one-shot HSE06 on r2SCAN+rVV10 orbitals and geometries predicts that a slab model of the antipolar orthorhombic Pbca Hf₀.₅Zr₀.₅O₂ (011) surface (free-standing, 12 cation layers) (indexed on a 10.0 × 5.2 × 5.1 Å cell, Hf and Zr in alternate planes, bare) (remark: not checked against measurements; the k-mesh can miss a band edge) has a bulk-based electron affinity of the surface with the higher vacuum level of 1.98 eV and an E_ea relative to the bulk conduction-band edge (face with the lower vacuum energy) of 1.86 eV.
one-shot HSE06 on r2SCAN+rVV10 orbitals and geometries predicts that a slab model of the antipolar orthorhombic Pbca ZrO₂ (211) surface (free-standing, 5 cation layers) (indexed on a 10.1 × 5.3 × 5.1 Å cell, with 4 × (O replaced by 2 F) on each face per 91 Å² cell) (remark: not checked against measurements; the k-mesh can miss a band edge) has an EA (bulk band edge, mean of both faces) of 3.48 eV.